Simulation summary

CdFeRh4Al2 [P4/mmm]
functional: MACE-MPA-0 (machine-learned potential)
Voigt–Reuss–Hill shear modulus: 75.07 GPa
E_VRH: 198.4 GPa
C11: 300.9 GPa
C12: 110.4 GPa
C13: 154.3 GPa
C33: 228.6 GPa

ZrAu3S4 [P-43m]
functional: PET-OMat-S (machine-learned potential)
Voigt–Reuss–Hill shear modulus: 16.61 GPa
E_VRH: 42.62 GPa
C11: 65.55 GPa
C12: 16.37 GPa
C44: 12.71 GPa
Hill-averaged Poisson ratio: 0.283